Calculated properties

| Crystal | Symmetry | Theory | Calculated band gap [eV] |
|---|---|---|---|
| calcium lanthanum zirconium oxide CaLa$_{2}$ZrO$_{6}$ | P2$_{1}$ | HSE06 hybrid DFT | 5.95 |
| ReNCl$_{4}$ | I4 | DD-r2SCANH with spin-orbit coupling | 2.28 |
| CsLi3Cl4 | I-4m2 | DD-r2SCANH with spin-orbit coupling | 9.09 |
| Na$_{5}$NiO$_{3}$Se | Pmc2$_{1}$ | r2SCAN meta-GGA | 1.32 |
| rubidium selenide Rb$_{2}$Se | Pnma | HSE06 hybrid DFT | 2.74 |
| CsCaBr3 | Cmcm | HSE06 hybrid DFT | 5.68 |
| zirconium bromide ZrBr | R-3m | rev-vdW-DF2 | 0.00 |
| Ag2Mg2TeO6 | C2/m | HSE06 hybrid DFT | 2.62 |